We ran r2SCAN meta-GGA on Zr-site Cr (Cr_Zr) in m-ZrO2 (q = +2) (remark: metastable, as the same atoms form a lower defect; the ground state's spin is unsure) and found that its net Bader charge of one zirconium atom located 3.2 Å from the centre of the defect is 2.66 e, its net Bader charge of one zirconium atom located 3.4 Å from the centre of the defect is 2.67 e, its net Bader charge of one zirconium atom located 3.5 Å from the centre of the defect is 2.66 e, its average net Bader charge of 2 zirconium atoms at a distance of 3.6 Å from the defect centre is 2.67 e, its Bader charge of one O atom 3.6 Å from the defect center (lower value of the 2 types at that distance) is -1.35 e and its O Bader charge averaged over 2 atoms of the type with the higher signed value among 2 types 3.6 Å from the defect center is -1.29 e.